Nb7Ge in Pmna was studied in r2SCAN, where its magnetic moment per atom equals 0.00 Bohr magnetons per atom.

Li21Mg6Mn5N20 in P1 was studied in r2SCANh, where its calculated minimum direct energy gap equals 0.44 eV, its mass density equals 2.71 g/cc and its formation energy with respect to competing phases equals 61 meV/atom.